Simulation summary

Within r2SCAN+rVV10, Rb2CuHgCl6 [C2/c] is found to have a V/N of 28 Å3/atom. K3Cu3FeF12 [R-3, no. 148] was studied in DFT-r2SCAN, where its maximum atomic magnetic moment μ_max equals 3.97 μB, its saturation magnetic polarisation J_s equals 0.00 T and its energy by which FM order is favored over the best competing order equals -15 meV per magnetic atom. U4As3S5 [P-42m, no. 111] was studied in DFT-r2SCAN (remark: the crystal is unstable), where its negative of the reaction energy with ice equals 2.46 eV per molecule. Within a test of r2SCAN+U's magnetic order (no splitting calculated), Cs4KLiFe2F12 [R-3m] is found to have a mean altermagnetic spin-splitting energy calculated with the HSE06 hybrid functional of 0.000 eV. Within DFT-r2SCAN, LiCdRe3N6 [R3, no. 146] is found to have a density ρ of 10.42 g cm⁻³, an E_hull (compound itself excluded from the hull) of -80 meV/atom and an E_coh per atom of 5.18 eV atom⁻¹. Cs2LiCoCl6 [P-3m1, no. 164] (gap: HSE06, wavelength: 589, thickness: 500) was studied in r2SCAN+rVV10 with independent particles and HSE06's gap, at 589 nm, where its sub-direct-gap refractive index n(589 nm) equals 1.84 and its Δn at 589 nm (for hν < direct E_g) equals 0.001. KAuTe [Pmma] was studied in DFT-HSE06, where its calculated E_g^dir equals 2.17 eV. TbOBr [P4/nmm, no. 129] was studied in DFT-PBE (remark: 4f moments left out), where its net magnetization equals 0.0 μB/atom. Within DFT-r2SCAN, Ti2FeIr4Zn [P4/mmm] is found to have a density ρ of 14.47 g cm⁻³, an E_hull (compound itself excluded from the hull) of 53 meV/atom, an E_coh per atom of 6.17 eV atom⁻¹ and a density of states at the Fermi energy of 0.47 per eV per atom. KF2 [P4/mmm] was studied in DFT-PBE, where its net magnetization equals 0.3 μB/atom. MnGaGe [P4/nmm, no. 129] was studied in DFT-r2SCAN, where its G equals 43 GPa and its Young's modulus E equals 108 GPa. CaPdF4 [I4/mcm] was studied in DFT-HSE06, where its calculated E_g equals 3.4 eV.